DFT results

crystal & space group & system & method & remark & substitution energy [eV] \\
\hline
MgHg$_3$Zn$_2$Te$_6$ & P3m1 & substitutional gallium impurity at the mercury site (site 1 of 3), 1 of 9 replaced & r²SCAN+D3(BJ) & doubtful & 0.20 \\
Sr$_2$TiRuO$_6$ & Fm$\bar{3}$m & substitutional lanthanum impurity at the strontium site, 1 of 8 replaced & GGA-PBEsol & - & -1.62 \\
WAs$_2$ & C2/m & substitutional nitrogen impurity at the arsenic site (6-fold site), 1 of 24 replaced & r²SCAN+D3(BJ)-ATM & - & 1.41 \\
ordered BeS$_{0.5}$Se$_{0.5}$ & P$\bar{4}$m2 & substitutional phosphorus impurity at the sulfur site, 1 of 16 replaced & HSE & - & 3.14 \\